Ta in place of one Si atom in the top plane of the Si-terminated C54-TiSi2(111) surface (axes a < b < c) was studied in RPBE on rescaled rev-vdW-DF2 geometries (remark: the same calculation in rev-vdW-DF2 missed its lab check on pure metals; the clean surface is partly reconstructed), where its ΔE_sub (Ta from Ta(s), Si to Si(s)) equals 1.92 eV and its segregation energy ΔE_seg referenced to a like site 4.4 Å beneath the surface (negative values favour this site) equals 0.44 eV. dissociative electron attachment to gas-phase CH₂=CHCN giving H⁻ + CHCHCN (parent molecule: acrylonitrile) was studied in B2GP-PLYP-D3(BJ)//ωB97X-D3(BJ) (remark: not checked against measurements), where its Eth (thermochemical, 0 K) equals 4.28 eV. solid Cu(C13H25N2)(C8H18Si2) (C13H25N2 has SMILES CC(=CC(C)=NCC(C)C)[N-]CC(C)C, C8H18Si2 has SMILES C[Si](C)(C)C#C[Si](C)(C)C) (molecular solid crystallizing in P1̄, primitive cell containing 2 formula units) was studied in rev-vdW-DF2 (remark: this method missed its lab check on differences between like compounds; this functional's sublimation energies depend on the pseudopotentials), where its static sublimation energy without vibrational contributions equals 145.3 kJ mol⁻¹, its enthalpy change on sublimation at 298 K equals 141.6 kJ mol⁻¹, its negative of the intermolecular lattice energy equals 150.3 kJ mol⁻¹ and its single-molecule energy change on optimisation in vacuo from the solid-state geometry equals -5.0 kJ mol⁻¹. Cl substitution for Si at the (112)[11̄0] symmetric tilt GB in C11b-type WSi₂ (one solute per 0.82 nm² of GB, occupying the most loosely packed Si site) was studied in DFT-r2SCAN (remark: not checked against measurements), where its segregation energy from substitutional solution in the WSi₂ bulk (negative when the solute is bound) equals -0.91 eV. tetragonal P42/nmc HfO₂ with Zr substituting 75% of the cations (stress-free, Zr₂₄Hf₈O₆₄ SQS supercell, one configuration) was studied in DFT-PBEsol (remark: the same calculation in r2SCAN+rVV10 missed its lab check), where its ⟨ε^S⟩, static relative permittivity equals 56.5, its minimum principal static dielectric constant (clamped, constant strain) equals 19.2, its median principal value of the static relative permittivity tensor, constant strain equals 74.0 and its largest principal low-frequency dielectric constant, clamped (fixed strain) equals 76.2. Within RPBE-D3//r2SCAN+rVV10, Si(nPr)Cl3 adsorbed on amorphous Al2O3 with 7.2 OH per nm² (coverage 0.90 per nm², reacted: split into SiC3H7Cl2 (on O) and Cl (unbound), 1 Si-Cl bond opened) (remark: not checked against measurements; one small patch, and a learned potential made the glass; the surface is metastable, as it has a lower form; other products may be lower) is found to have an energy of reactive adsorption from the gas phase, negative for exothermic adsorption of -1.32 eV. Within DFT-r2SCAN, scandium-doped tetragonal ZrO₂ (space group P42/nmc) with Sc on 6.25% of its cation sites and compensating vacancies on 1.56% of its O sites (stress-free, Zr₃₀Sc₂O₆₃ SQS supercell, one configuration) (remark: not checked against measurements) is found to have a tr(ε∞)/3 of 5.04. rutile TiO2 ((001) film clamped to the lattice of IrO2, space group P42/mnm, the ideal rutile cell's axes a ≤ b, single domain at 0 K and fixed strain) was studied in DFT (LDA) (remark: the same calculation in r2SCAN+rVV10 missed its lab check; undoped rutile TiO2 comes out much too soft), where its orientationally averaged static dielectric constant equals 165, its out-of-plane static dielectric constant equals 208, its a-axis static dielectric constant equals 143, its b-axis static dielectric constant equals 143 and its static εr along c equals 208. The reaction Ga(HCOO)* + F* + HCOOH(g) → Ga(HCOO)2* + HF(g) at a top Ga atom (originally bonded to 5 F) on GaF3(01-12) at its fivefold site (2.01 nm² cell) was studied in HSE06-D3(BJ)//r2SCAN+rVV10 (remark: not checked against measurements; a state may be metastable), where its ΔE_uptake of the ligand equals -0.20 eV. A substitutional magnesium atom in carbon (Fd3̄m, cubic) (charge -1, spin 1/2, about C3v symmetry, nucleus: C with 4 C at 1.49 to 1.56 Å and 1 Mg at 2.55 Å, 1.49 Å from the atom with the most spin, mean of 3 alike) was studied in r2SCAN on HSE06 geometries (remark: in a test radical the isotropic part was over 25% off the all-electron value), where its isotropic ¹³C hyperfine coupling constant equals -16.9 MHz and its axial component b of the carbon-13 hyperfine tensor (A∥ = a + 2b) equals 1.91 MHz. Within harmonic transition-state theory on RPBE//rev-vdW-DF2, the reaction SiBrI3* → SiBrI2* + I* on Si-terminated TiSi(210) (axes b < c < a) (remark: an adsorbate has partly split; it probably has a faster way to split; further bonds break past the saddle) is found to have a log10 of the forward rate constant in s⁻¹ at 200 °C of 10.3, a log10 of the forward rate constant in s⁻¹ at 300 °C of 10.7 and a log10 of the forward rate constant in s⁻¹ at 400 °C of 10.9. Lu₄NiGa₁₂ (Im3̄m, cubic) (r2SCAN-optimized geometry) was studied in r2SCAN + Boltzmann transport with a constant mean free path (remark: not checked against measurements), where its transverse orbital magnetoresistance Δρ/ρ at Bλ = 100 T nm (averaged over three axes) equals 11 %, its transverse orbital magnetoresistance Δρ/ρ at Bλ = 1000 T nm (averaged over three axes) equals 280 %, its orbital Δρ∥/ρ0 averaged over three axes at Bℓ = 100 T·nm equals 6.9 % and its orbital Δρ∥/ρ0 averaged over three axes at Bℓ = 1000 T·nm equals 48 %.